Computed values

CsErZnTe3 (Cmcm, #63)
functional: DFT (r2SCAN)
formation energy: -1.3 eV per atom

KSrNi4As4 (Cmmm, #65)
functional: r2SCAN+rVV10
formation energy: -0.6 eV per atom

KMnSb (Cmcm, #63)
functional: r2SCAN+rVV10
formation energy: -0.5 eV per atom

Hf2Se (P63/mmc, #194)
functional: DFT (r2SCAN)
formation energy: -0.9 eV per atom

Y2Cu2Cd (Cmmm, #65)
functional: DFT (r2SCAN)
formation energy: -0.3 eV per atom

Ca3Bi2 (P-3m1)
functional: DFT (r2SCAN)
formation energy: -1.0 eV per atom
measured: formation enthalpy = -448 kJ/mol (La2O3 type (D5_2), 298 K)

HgP2 (P-3m1, #164)
functional: r2SCAN+D4
formation energy: 0.0 eV per atom

SrGa2As2 (R-3m)
functional: r2SCAN+rVV10
formation energy: -0.8 eV per atom

Li2RhGe (F-43m, #216)
functional: DFT (r2SCAN)
formation energy: -0.5 eV per atom

BaNd2S4 (I-42d, #122)
functional: DFT (r2SCAN)
formation energy: -2.4 eV per atom

VMo2P (I-42m, #121)
functional: DFT (r2SCAN)
formation energy: -0.5 eV per atom

BiInSe3 (R-3m, #166), ISPIN = 1
functional: HSE06+D3
formation energy: -0.5 eV per atom

SeO2 (P63/m, #176)
functional: r2SCAN+rVV10
formation energy: -0.7 eV per atom
measured: SeO2 (tetragonal, P42/mbc): formation enthalpy = -225.4 kJ/mol, or -0.7787 eV/atom (298.15 K)

HgTa2S4 (R-3m, #166)
functional: DFT (r2SCAN)
formation energy: -1.0 eV per atom

U3Ir (C2, #5)
functional: DFT (r2SCAN)
formation energy: -0.2 eV per atom

Na2PtAs2 (Cmcm, #63)
functional: r2SCAN+rVV10
formation energy: -0.5 eV per atom

Ag3SCl (R3m)
functional: r2SCAN+rVV10
formation energy: -0.2 eV per atom

Al2O2(O2) (C2/m)
functional: hybrid DFT (HSE06)
formation energy: -2.4 eV per atom

BaCd2In2 (I4/mmm, #139)
functional: DFT (r2SCAN)
formation energy: -0.4 eV per atom

Zr4NiSi (P4/mcc, #124)
functional: DFT (r2SCAN)
formation energy: -0.5 eV per atom

LiGaSe2 (I4/mcm, #140)
functional: HSE06+D3
formation energy: -0.9 eV per atom

SrGa2Se4 (I422)
functional: r2SCAN+rVV10
formation energy: -1.2 eV per atom

Cs2PtHgCd (Immm, #71)
functional: DFT (r2SCAN)
formation energy: -0.2 eV per atom

Ba3MgTa2O9 (P-3m1, #164)
functional: r2SCAN+rVV10
formation energy: -3.4 eV per atom

Sc3CBi (Pm-3m, #221)
functional: DFT (r2SCAN)
formation energy: -0.8 eV per atom

thortveitite (Sc2Si2O7) (C2/m, #12)
functional: DFT (r2SCAN)
formation energy: -3.4 eV per atom

SbCl3 (P63/mmc, #194)
functional: r2SCAN+rVV10
formation energy: -0.9 eV per atom
measured: SbCl3 (Pnma): formation enthalpy = -91.3 kcal/mol (298 K)

Hf2IrCuSn2 (I-42d)
functional: DFT (r2SCAN)
formation energy: -0.7 eV per atom

YSnTe2Se2 (P4/nmm)
functional: r2SCAN+rVV10
formation energy: -1.0 eV per atom

Ga6PbSi4 (R-3c, #167)
functional: DFT (r2SCAN)
formation energy: 0.3 eV per atom

Th2PtGe2 (P63mc, #186)
functional: DFT (r2SCAN)
formation energy: -1.1 eV per atom

RbCu3Cl4 (I222, #23)
functional: DFT (r2SCAN)
formation energy: -1.0 eV per atom